Computed values

Calculations on α-zirconium (P6<sub>3</sub>/mmc) with HSE06 yield an a of 3.249 Å and a lattice constant c of 5.139 Å. In the lab, Zr (P63/mmc) shows a = 3.23, c = 5.14 Å (hcp, 298 K).